Simulation summary

When RbRuO4 (I41/a) is calculated with r²SCAN, the Ru–O nearest-neighbor distance is 1.72 Å and the Rb–O nearest-neighbor distance is 2.93 Å.
When tetragonal Ga7PtLa2 (P-4m2) is calculated with r²SCAN, the smallest gallium–gallium separation d_min is 2.50 Å, the Pt–Ga nearest-neighbor distance is 2.55 Å and the La–Ga nearest-neighbor distance is 3.34 Å.
We ran r²SCAN+rVV10 on triclinic SeICl (P1) and found that its Se–Cl nearest-neighbor distance is 2.20 Å, its smallest selenium–selenium separation d_min is 2.37 Å, its Se–I nearest-neighbor distance is 2.60 Å and its I–Cl nearest-neighbor distance is 2.80 Å.
When trigonal PaFr2Cl6 (P-3m1) is calculated with r²SCAN+rVV10, the Pa–Cl nearest-neighbor distance is 2.65 Å and the Fr–Cl nearest-neighbor distance is 3.68 Å.
We ran r²SCAN+rVV10 on monoclinic Sn3ZrNa2Se6 (C2/m) and found that its Zr–Se nearest-neighbor distance is 2.70 Å, its Sn–Se nearest-neighbor distance is 2.86 Å and its Na–Se nearest-neighbor distance is 2.95 Å.
We ran r²SCAN on RuO2F2 (P41212) and found that its Ru–O nearest-neighbor distance is 1.83 Å and its Ru–F nearest-neighbor distance is 1.87 Å.
When C32H24N6O2 (P-1) is calculated with r²SCAN+rVV10, the C–H nearest-neighbor distance is 1.08 Å, the C–N nearest-neighbor distance is 1.33 Å and the C–O nearest-neighbor distance is 1.35 Å.
When monoclinic Pt3NiGe4 (Pm) is calculated with r²SCAN, the Ni–Ge nearest-neighbor distance is 2.41 Å and the Pt–Ge nearest-neighbor distance is 2.41 Å.